Simulation summary

Within HSE, a tantalum-for-magnesium substitution (Ta_Mg) in ordered Mg0.75Cd0.25Te (No. 215) (chemically ordered alloy, elemental reservoirs (Δμ_i = 0 for all species)) (remark: a hybrid suits this metal reservoir poorly; not checked against measurements) is found to have a midgap formation energy of 3.53 eV, a thermodynamically stable charge state at E_F = E_VBM + E_g/2 of 1 e, a formation energy in the +3 charge state with the Fermi level at the valence band maximum of 1.28 eV, a formation energy in the +2 charge state with the Fermi level at the valence band maximum of 1.48 eV, a formation energy in the +1 charge state with the Fermi level at the valence band maximum of 2.15 eV and a formation energy in the 0 charge state with the Fermi level at the valence band maximum of 4.32 eV.
A platinum-for-cadmium substitution (Pt_Cd) in zinc blende CdS (No. 216) (chemical potentials referenced to the elemental phases) was studied in HSE (remark: a hybrid suits this metal reservoir poorly; not checked against measurements), where its midgap formation energy equals 2.74 eV, its thermodynamically stable charge state at E_F = E_VBM + E_g/2 equals 0.00 e, its formation energy in the +1 charge state with the Fermi level at the valence band maximum equals 1.89 eV, its formation energy in the 0 charge state with the Fermi level at the valence band maximum equals 2.74 eV and its formation energy in the -1 charge state with the Fermi level at the valence band maximum equals 4.48 eV.
Interstitial nickel (Ni_i) in ordered In0.5Al0.5P (No. 115) (chemical potentials referenced to the elemental phases) was studied in rev-vdW-DF2 with HSE06 band edges (remark: a lower state may be missing; not checked against measurements), where its midgap formation energy equals 1.02 eV and its thermodynamically stable charge state at E_F = E_VBM + E_g/2 equals 0.00 e.
A bismuth-for-selenium substitution (Bi_Se) in orthorhombic Sb2Se3 (No. 62) (Wyckoff 4c, CN = 3 (Sb), d_avg = 2.87 Å, μ_i = μ_i(elemental phase)) was studied in HSE (remark: a lower state may be missing; not checked against measurements), where its midgap formation energy equals 1.19 eV, its thermodynamically stable charge state at E_F = E_VBM + E_g/2 equals 1 e and its formation energy in the +1 charge state with the Fermi level at the valence band maximum equals 0.46 eV.
Interstitial Au in GaAl7N8 (Cm) (an ordered alloy, with the pure elements as reservoirs) was studied in r2SCAN with HSE06 band edges (remark: a lower state may be missing; not checked against measurements), where its midgap formation energy equals 8.24 eV and its thermodynamically stable charge state at E_F = E_VBM + E_g/2 equals 1 e.
Within r2SCAN with HSE06 band edges, Ca on W's site in WO3 (P21/c) (with the pure elements as reservoirs) (remark: not checked against measurements) is found to have a midgap formation energy of 5.87 eV and a thermodynamically stable charge state at E_F = E_VBM + E_g/2 of -2 e.
A chromium-for-gallium substitution (Cr_Ga) in luzonite Ga0.75Al0.25As (chemically ordered alloy, elemental reservoirs (Δμ_i = 0 for all species)) was studied in rev-vdW-DF2 with HSE06 band edges (remark: not checked against measurements), where its midgap formation energy equals 1.83 eV and its thermodynamically stable charge state at E_F = E_VBM + E_g/2 equals 0.00 e.
Within HSE, a barium-for-zinc substitution (Ba_Zn) in ordered Mg0.125Zn0.875Se (No. 216) (ordered alloy, 4b site with 4 Se nearest neighbors at an average distance of 2.47 Å, chemical potentials set to those of the pure elements) (remark: not checked against measurements) is found to have a midgap formation energy of -0.65 eV, a thermodynamically stable charge state at E_F = E_VBM + E_g/2 of 0.00 e and a formation energy in the 0 charge state with the Fermi level at the valence band maximum of -0.65 eV.
A strontium-for-zinc substitution (Sr_Zn) in ordered ZnSe0.25S0.75 (No. 215) (chemically ordered alloy, elemental reservoirs (Δμ_i = 0 for all species)) was studied in rev-vdW-DF2 with HSE06 band edges (remark: not converged with the cell's size; not checked against measurements), where its midgap formation energy equals -1.00 eV and its thermodynamically stable charge state at E_F = E_VBM + E_g/2 equals 0.00 e.
A beryllium-for-aluminum substitution (Be_Al) in Al7BN8 (No. 8) (ordered alloy, 4b site with 4 N nearest neighbors at an average distance of 1.90 Å, chemical potentials set to those of the pure elements) was studied in rev-vdW-DF2 with HSE06 band edges (remark: not checked against measurements), where its midgap formation energy equals 1.39 eV and its thermodynamically stable charge state at E_F = E_VBM + E_g/2 equals -1 e.
Within r2SCAN with HSE06 band edges, W on Ga's site in Ga3AlP4 (P-43m) (an ordered alloy, with the pure elements as reservoirs) (remark: not checked against measurements) is found to have a midgap formation energy of 3.17 eV and a thermodynamically stable charge state at E_F = E_VBM + E_g/2 of 1 e.
Within rev-vdW-DF2 with HSE06 band edges, interstitial copper (Cu_i) in ordered Mg0.5Zn0.5Se (No. 115) (chemically ordered alloy, elemental reservoirs (Δμ_i = 0 for all species)) (remark: a lower state may be missing; not checked against measurements) is found to have a midgap formation energy of 1.05 eV and a thermodynamically stable charge state at E_F = E_VBM + E_g/2 of 1 e.
A beryllium-for-silicon substitution (Be_Si) in CN4Si2 (No. 41) (chemical potentials referenced to the elemental phases) was studied in rev-vdW-DF2 with HSE06 band edges (remark: not checked against measurements), where its midgap formation energy equals 1.26 eV and its thermodynamically stable charge state at E_F = E_VBM + E_g/2 equals -2 e.
Within HSE, a sodium-for-germanium substitution (Na_Ge) in zinc blende Ge0.5Si0.5 (No. 216) (chemical potentials referenced to the elemental phases) (remark: not checked against measurements) is found to have a midgap formation energy of 4.31 eV, a thermodynamically stable charge state at E_F = E_VBM + E_g/2 of 0.00 e, a formation energy in the +1 charge state with the Fermi level at the valence band maximum of 4.07 eV, a formation energy in the 0 charge state with the Fermi level at the valence band maximum of 4.31 eV and a formation energy in the -2 charge state with the Fermi level at the valence band maximum of 5.59 eV.
Interstitial F in InAl3P4 (P-43m) (an ordered alloy, with the pure elements as reservoirs) was studied in rev-vdW-DF2 with HSE06 band edges (remark: a lower state may be missing; not checked against measurements), where its midgap formation energy equals -2.75 eV and its thermodynamically stable charge state at E_F = E_VBM + E_g/2 equals -1 e.
Cd on Sb's site in rhombohedral Sb2Te3 (R-3m) (with the pure elements as reservoirs) was studied in HSE (remark: an unsure finite-size correction; not checked against measurements), where its midgap formation energy equals -0.82 eV, its thermodynamically stable charge state at E_F = E_VBM + E_g/2 equals -1 e and its formation energy in the -1 charge state with the Fermi level at the valence band maximum equals -0.58 eV.
Within HSE, a germanium-for-aluminum substitution (Ge_Al) in rhombohedral perovskite AlLaO3 (chemical potentials referenced to the elemental phases) (remark: a lower state may be missing; not checked against measurements) is found to have a midgap formation energy of 3.92 eV, a thermodynamically stable charge state at E_F = E_VBM + E_g/2 of 1 e, a formation energy in the +1 charge state with the Fermi level at the valence band maximum of 1.18 eV and a formation energy in the -1 charge state with the Fermi level at the valence band maximum of 12.03 eV.
Within HSE, interstitial gold (Au_i) in C-type O3Sc2 (chemical potentials referenced to the elemental phases) (remark: a lower state may be missing; not checked against measurements) is found to have a midgap formation energy of 5.83 eV, a thermodynamically stable charge state at E_F = E_VBM + E_g/2 of 1 e, a formation energy in the +4 charge state with the Fermi level at the valence band maximum of -0.20 eV, a formation energy in the +3 charge state with the Fermi level at the valence band maximum of 0.32 eV, a formation energy in the +2 charge state with the Fermi level at the valence band maximum of 1.45 eV and a formation energy in the +1 charge state with the Fermi level at the valence band maximum of 2.97 eV.
Within HSE, vanadium (V, which isn't a vacancy) on Sb's site in stibnite Sb2S3 (Pnma) (on the 4c site with 5 S neighbours at a mean 2.70 Å, with the pure elements as reservoirs) (remark: a hybrid suits this metal reservoir poorly; not checked against measurements) is found to have a midgap formation energy of -2.26 eV, a thermodynamically stable charge state at E_F = E_VBM + E_g/2 of 0.00 e, a formation energy in the +2 charge state with the Fermi level at the valence band maximum of -2.73 eV, a formation energy in the +1 charge state with the Fermi level at the valence band maximum of -2.71 eV, a formation energy in the 0 charge state with the Fermi level at the valence band maximum of -2.26 eV and a formation energy in the -1 charge state with the Fermi level at the valence band maximum of -1.33 eV.
A calcium-for-aluminum substitution (Ca_Al) in ordered AlSb0.75As0.25 (No. 215) (chemically ordered alloy, elemental reservoirs (Δμ_i = 0 for all species)) was studied in HSE (remark: not checked against measurements), where its midgap formation energy equals 0.21 eV, its thermodynamically stable charge state at E_F = E_VBM + E_g/2 equals -1 e and its formation energy in the -1 charge state with the Fermi level at the valence band maximum equals 0.92 eV.
Within r2SCAN with HSE06 band edges, a silver-for-hafnium substitution (Ag_Hf) in t-HfO2 (at the chemical-potential limit giving the lowest formation energy, Δμ(Ag) = 0 eV, Δμ(Hf) = -9.07 eV (elemental references)) (remark: not checked against measurements) is found to have a midgap formation energy of 0.52 eV.
Within HSE, interstitial arsenic (As_i) in rhombohedral Bi2Se3 (No. 166) (chemical potentials referenced to the elemental phases) (remark: a lower state may be missing; not checked against measurements) is found to have a midgap formation energy of 1.14 eV, a thermodynamically stable charge state at E_F = E_VBM + E_g/2 of 3 e, a formation energy in the +3 charge state with the Fermi level at the valence band maximum of -0.12 eV and a formation energy in the -1 charge state with the Fermi level at the valence band maximum of 3.00 eV.
A potassium-for-dysprosium substitution (K_Dy) in Dy2O3 (No. 206) (substitutional 8a site bonded to 6 O, mean bond length at the site 2.28 Å, atoms exchanged with the pure elemental phases) was studied in r2SCAN with HSE06 band edges (remark: the guest's 4f shell is frozen; not checked against measurements), where its midgap formation energy equals 6.83 eV and its thermodynamically stable charge state at E_F = E_VBM + E_g/2 equals -2 e.
Interstitial argon (Ar_i) in InSb (chemical potentials referenced to the elemental phases) was studied in HSE (remark: an unsure finite-size correction; a lower state may be missing; not checked against measurements), where its midgap formation energy equals 2.46 eV, its thermodynamically stable charge state at E_F = E_VBM + E_g/2 equals 0.00 e and its formation energy in the 0 charge state with the Fermi level at the valence band maximum equals 2.46 eV.
A strontium-for-cadmium substitution (Sr_Cd) in CdTe (chemical potentials referenced to the elemental phases) was studied in HSE (remark: not checked against measurements), where its midgap formation energy equals -1.54 eV, its thermodynamically stable charge state at E_F = E_VBM + E_g/2 equals 0.00 e and its formation energy in the 0 charge state with the Fermi level at the valence band maximum equals -1.54 eV.
Within r2SCAN with HSE06 band edges, a tin-for-titanium substitution (Sn_Ti) in rhombohedral BaO3Ti (chemical potentials referenced to the elemental phases) (remark: not checked against measurements) is found to have a midgap formation energy of 4.77 eV and a thermodynamically stable charge state at E_F = E_VBM + E_g/2 of 0.00 e.
Interstitial C in Al8SbAs7 (F-43m) (an ordered alloy, with the pure elements as reservoirs) was studied in r2SCAN with HSE06 band edges (remark: a lower state may be missing; not checked against measurements), where its midgap formation energy equals 3.90 eV and its thermodynamically stable charge state at E_F = E_VBM + E_g/2 equals 0.00 e.
Within r2SCAN with HSE06 band edges, Cd on Ti's site in cubic SrTiO3 (Pm-3m) (with the pure elements as reservoirs) (remark: not checked against measurements) is found to have a midgap formation energy of 8.81 eV and a thermodynamically stable charge state at E_F = E_VBM + E_g/2 of -2 e.
Interstitial gold (Au_i) in ordered Ga0.875Al0.125As (No. 216) (chemically ordered alloy, elemental reservoirs (Δμ_i = 0 for all species)) was studied in rev-vdW-DF2 with HSE06 band edges (remark: a lower state may be missing; not checked against measurements), where its midgap formation energy equals 2.45 eV and its thermodynamically stable charge state at E_F = E_VBM + E_g/2 equals 1 e.
Within rev-vdW-DF2 with HSE06 band edges, a scandium-for-silicon substitution (Sc_Si) in zircon-type HfO4Si (chemical potentials referenced to the elemental phases) (remark: not converged with the cell's size; not checked against measurements) is found to have a midgap formation energy of 1.02 eV and a thermodynamically stable charge state at E_F = E_VBM + E_g/2 of -1 e.
Au on Ti's site in tetragonal PbTiO3 (P4mm) (with the pure elements as reservoirs) was studied in HSE (remark: a hybrid suits this metal reservoir poorly; not checked against measurements), where its midgap formation energy equals 9.83 eV, its thermodynamically stable charge state at E_F = E_VBM + E_g/2 equals -3 e, its formation energy in the +1 charge state with the Fermi level at the valence band maximum equals 11.68 eV, its formation energy in the 0 charge state with the Fermi level at the valence band maximum equals 11.91 eV, its formation energy in the -1 charge state with the Fermi level at the valence band maximum equals 12.20 eV and its formation energy in the -3 charge state with the Fermi level at the valence band maximum equals 14.51 eV.
Within r2SCAN+rVV10 with HSE06 band edges, Sc on Ge's site in Ge4Se3S (P-1) (an ordered alloy, on the 2i site with 1 S + 2 Se neighbours at a mean 2.53 Å, with the pure elements as reservoirs) (remark: not checked against measurements) is found to have a midgap formation energy of -2.92 eV and a thermodynamically stable charge state at E_F = E_VBM + E_g/2 of 1 e.